Computed values

Crystal, Symmetry, Case, Functional, Remark, Result
Al3Sc, Pm-3m, Ta on Al's site, optB86b-vdW on r2SCAN geometries, not checked against measurements, solution energy of Ta relative to bulk Ta and bulk Al 1.26 eV
tin interstitial in amorphous Ta2N, -, "relaxed from the largest voids, site-averaged", PBEsol on r2SCAN geometries, not checked against measurements; a learned potential made the glass; the glass settled further at some sites, E_sol (ref. bulk Sn) 0.82 eV
densified a-SiO2, -, "one Ar atom, lowest-energy interstitial site of one cell, centre 2.43 Å from the nearest pristine host atom, shortest contact with the host Ar···O 2.75 Å", rev-vdW-DF2 on r2SCAN+rVV10 geometries, not checked against measurements; the glass is a bond-switching model, "dissolution energy (referenced to the free gas, negative if favorable) 0.38 eV"
lithium interstitial in amorphous TiO2, -, "q = +1, EF = Eg/2 above the VBM, average of the lowest-energy sites of all cells", PBEsol on r2SCAN geometries, not checked against measurements; a learned potential made the glass, E_sol (ref. bulk Li) -3.54 eV; solution energy relative to a free lithium atom -5.22 eV
a-SiN:H with 20 at.% H (Si44N62H26 model), -, "one NO molecule, lowest-energy interstitial site of one cell, centre 2.8 Å from the nearest pristine host atom, shortest contact with the host N···H 2.39 Å", r2SCAN on r2SCAN+rVV10 geometries, not checked against measurements; the glass is a bond-switching model; the search can miss sites where the gas takes an electron or reacts, "dissolution energy (referenced to the free gas, negative if favorable) -0.22 eV"
an extra Zn atom in amorphous LaAlO3, -, "charge 0, mean over cells' lowest sites", DD-PBE0 on r2SCAN geometries, not checked against measurements; a learned potential made the glass, solution energy relative to a free zinc atom 0.61 eV
hafnium mononitride (HfN), "Fm-3m, cubic", "O interstitial, ground-state configuration, O adjacent to 4 Hf and 4 N, for H2O reacting to give dissolved O and free H2", r2SCAN+rVV10 on rescaled r2SCAN geometries, not checked against measurements, dissolution energy neglecting zero-point vibrations 1.62 eV; solution energy including r2SCAN zero-point energy 1.44 eV
palladium silicide (Pd2Si), "P-62m, hexagonal", "bound F–vacancy pair, with the vacancy on the Si site,, the lowest of the inequivalent Si sites, F next to 1 Si, host Si displaced off the lattice sites, including the vacancy's formation, F taken from F2 gas, removed Si referred to the pure element", PBEsol on rescaled r2SCAN geometries, not checked against measurements, dissolution energy neglecting zero-point vibrations 1.41 eV; solution energy including r2SCAN zero-point energy 1.42 eV
tantalum disilicide (TaSi2), "P6222, hexagonal", "Co replacing Ta, Δμi ≤ 0 and vacancy E_f ≥ 0 as the only bounds on the rich limits, no limits from other compounds", PBEsol on r2SCAN geometries, not checked against measurements, "Co impurity formation energy in the Ta-rich limit, referenced to bulk Co 1.88 eV; Co impurity formation energy in the Si-rich limit, referenced to bulk Co 0.14 eV"
interstitial Ga atom in borosilicate glass with a B:Si ratio of 4:15, -, "q = +2, EF = Eg/2 above the VBM, average of the lowest-energy sites of all cells", r2SCAN, not checked against measurements; the glass is a bond-switching model, E_sol (ref. bulk Ga) 4.50 eV; solution energy relative to a free gallium atom 1.67 eV
extra Ga atom in organosilicate glass (SiCOH) with CH2 as a quarter of its bridges, -, "q = +2, EF = Eg/2 above the VBM, average of the lowest-energy sites of all cells", HSE06 on r2SCAN geometries, not checked against measurements; the glass is a bond-switching model, solution energy relative to a free gallium atom 2.27 eV
RuAl, Pm-3m, Au on Ru's site, PBEsol on r2SCAN geometries, not checked against measurements, solution energy of Au relative to bulk Au and bulk Ru -0.30 eV
F-doped silicon oxide (SiOF) with 7 at.% F (amorphous Si36F8O68 model), -, "one NO molecule, lowest-energy interstitial site of one cell, centre 3.12 Å from the nearest pristine host atom, shortest contact with the host N···O 2.91 Å", PBE0-D3(BJ) on r2SCAN+rVV10 geometries, not checked against measurements; the glass is a bond-switching model; the search can miss sites where the gas takes an electron or reacts, "dissolution energy (referenced to the free gas, negative if favorable) -0.29 eV"
interstitial Co atom in borosilicate glass with a B:Si ratio of 4:15, -, "q = +1, EF = Eg/2 above the VBM, average of the lowest-energy sites of all cells", HSE06 on r2SCAN geometries, not checked against measurements; the glass is a bond-switching model, solution energy relative to a free cobalt atom -1.70 eV
copper interstitial in amorphous Hf2Si2O5N2, -, "q = -1, EF = Eg/2 above the VBM, average of the lowest-energy sites of all cells", HSE06 on r2SCAN geometries, not checked against measurements; a learned potential made the glass, solution energy relative to a free copper atom -0.51 eV
niobium mononitride (NbN), "P-6m2, hexagonal", "Ru replacing N, Δμi ≤ 0 and vacancy E_f ≥ 0 as the only bounds on the rich limits, no limits from other compounds", PBEsol on r2SCAN geometries, not checked against measurements; may not be converged with the cell's size, "Ru impurity formation energy in the Nb-rich limit, referenced to bulk Ru 7.44 eV; Ru impurity formation energy in the N-rich limit, referenced to bulk Ru 10.10 eV"
nickel monosilicide (NiSi), "Pnma, orthorhombic", Li replacing Si, PBEsol on r2SCAN geometries, not checked against measurements, solution energy of Li relative to bulk Li and bulk Si 0.74 eV
PtAl2, Fm-3m, "F trapped at a vacancy of Al, F next to 2 Al, one Pt atom moved from its own site to a site of Al, including the vacancy's formation, F taken from HF with release of H2, removed Al referred to the pure element", RPBE on rescaled r2SCAN geometries, not checked against measurements, dissolution energy neglecting zero-point vibrations 2.55 eV; solution energy including r2SCAN zero-point energy 2.49 eV
zirconium diboride (ZrB2), "P6/mmm, hexagonal", "Cu replacing Zr, Δμi ≤ 0 and vacancy E_f ≥ 0 as the only bounds on the rich limits, no limits from other compounds", r2SCAN, not checked against measurements; may not be converged with the cell's size, "Cu impurity formation energy in the Zr-rich limit, referenced to bulk Cu 4.93 eV; Cu impurity formation energy in the B-rich limit, referenced to bulk Cu 1.73 eV"
tungsten (W), "Im-3m, cubic", "O at a vacancy trap site, O adjacent to 5 W, relative to the vacancy-free host and O2 gas", PBEsol on rescaled r2SCAN geometries, not checked against measurements, dissolution energy neglecting zero-point vibrations 0.91 eV; solution energy including r2SCAN zero-point energy 0.93 eV
AlTiN2, "I41/amd, tetragonal", "Ru replacing N, ordered phase of the alloy", r2SCAN, not checked against measurements, "defect formation energy of dissolved Ru, chemical potentials set by bulk Ru and N2 9.25 eV"
CoSi2, Fm-3m, "Ni on Si's site, rich limits set by the pure elements or spontaneous vacancies, ignoring other compounds", optB86b-vdW on r2SCAN geometries, not checked against measurements, "Ni impurity formation energy in the Co-rich limit, referenced to bulk Ni 0.36 eV; Ni impurity formation energy in the Si-rich limit, referenced to bulk Ni 1.03 eV"
lead interstitial in amorphous Si3N4, -, "defect charge 0, energetically preferred site of each cell, arithmetic mean over cells", DD-PBE0 on r2SCAN geometries, not checked against measurements; a learned potential made the glass; the guest binds to a flaw of the glass in some cells, solution energy relative to a free lead atom -0.89 eV
a-Si:H with C_H = 10 at.% (simulation cell: H12Si108), -, "one triplet O2 molecule, lowest-energy interstitial site of one cell, centre 2.51 Å from the nearest pristine host atom, shortest contact with the host O···H 2.53 Å", r2SCAN on r2SCAN+rVV10 geometries, "not checked against measurements; a learned potential made the glass; the search can miss sites where the gas takes an electron or reacts; for the intact gas, which may also react with the glass; another electronic state may be lower", "dissolution energy (referenced to the free gas, negative if favorable) -0.03 eV"